Calculated properties

dicopper tin trisulfide (#9)
functional: PBEsol
mean distance from Sn to its 4 nearest neighbours: 2.466 Å